Computed values

| Crystal | Space group | System | Theory | Result |
|---|---|---|---|---|
| Ga₂GeO₅ | C2/c, #15 | - | PBEsol | calculated band gap 1.69 eV |
| Ti₆Y₂N | P3̄m1, #164 | pressurized to 1.5 GPa | r2SCAN | change in volume -1.793 % |
| CaInSn | P6₃/mmc, #194 | pressurized to 1.5 GPa | PET-OMat-S (machine-learned potential) | volume 26.9 Å³/atom |
| Ti2Mo2SSe7 | P3m1 | - | r2SCAN+D3(BJ) | density of states within about 0.4 eV of the Fermi level 0.255 states/eV per atom |